Within r²SCAN shifted to the HSE06 gap, Ra3Y2Cu2PtO10 (space group C2/m) is found to have a n at 589 nm along the indicatrix axis 48° from the crystallographic c axis of 2.07, a nb(589 nm) of 2.08 and a refractive index at 589 nm for light polarized at 33° to a of 2.22.
Within r²SCAN+rVV10 shifted to the HSE06 gap, C3H5CdCl3N2 (space group C2/c) is found to have a nb(589 nm) of 1.71, a n at 589 nm along the indicatrix axis 6° from the crystallographic c axis of 1.77 and a n(589 nm) nearly ⊥ bc of 1.81.
Within r²SCAN+rVV10 shifted to the HSE06 gap, C15H14Br2N2O3 (space group P-1) is found to have a refractive index at 589 nm in a direction 38° from the b axis of 1.54, a refractive index at 589 nm for light polarized at 20° to a of 1.95 and a n at 589 nm along the indicatrix axis 31° from the crystallographic c axis of 2.30.
C10H12Co2N2O10 (space group P2_1/c) was studied in r²SCAN+rVV10 shifted to the HSE06 gap, where its n at 589 nm along the indicatrix axis 21° from the crystallographic c axis equals 1.64, its refractive index at 589 nm for light polarized at 20° to a equals 1.70 and its nb(589 nm) equals 1.72.
Within r²SCAN shifted to the HSE06 gap, RuCs2Cl2F4 (space group Fmmm) is found to have a real part of the refractive index for E ∥ a at 589 nm of 1.83, a nb(589 nm) of 1.66 and an index of refraction for c-polarized light (589 nm) of 1.63.
CoRbSeCl6 (space group P1) was studied in r²SCAN+U+rVV10 shifted to the HSE06 gap, where its refractive index at 589 nm in a direction 44° from the b axis equals 2.08, its refractive index at 589 nm for light polarized at 43° to a equals 2.13 and its n at 589 nm along the indicatrix axis 51° from the crystallographic c axis equals 3.69.
Within r²SCAN+U+rVV10 shifted to the HSE06 gap, MnCo2O6 (space group Cmce) is found to have a real part of the refractive index for E ∥ a at 589 nm of 3.27, a nb(589 nm) of 3.23 and an index of refraction for c-polarized light (589 nm) of 2.48.
BeGeAsP (space group I212121) was studied in r²SCAN shifted to the HSE06 gap, where its real part of the refractive index for E ∥ a at 589 nm equals 3.56, its nb(589 nm) equals 3.55 and its index of refraction for c-polarized light (589 nm) equals 3.49.